Calculated properties

## NiIn3 intermetallic in Pm-3m
r2SCAN results
remark: doubtful: it includes the strain energy of another functional's geometry
energy relative to the Immm structure: 286.1 meV/atom